ZnSbP [I212121] / LDA (remark: without LO-TO splitting) / maximum zone-center phonon frequency (no LO-TO splitting): 352 1/cm
Sr2YInAg2Se6 [Cm] / r2SCAN (remark: without LO-TO splitting) / maximum zone-center phonon frequency (no LO-TO splitting): 198 1/cm
Ta-V-Co-Ru compound Ta2VCo2Ru [C2/m] / r2SCAN (remark: without LO-TO splitting) / maximum zone-center phonon frequency (no LO-TO splitting): 337 1/cm
Nb-W-Mo compound Nb3W2Mo [P2/m] / PET-OMat-S (machine-learned potential) (remark: without LO-TO splitting) / maximum zone-center phonon frequency (no LO-TO splitting): 232 1/cm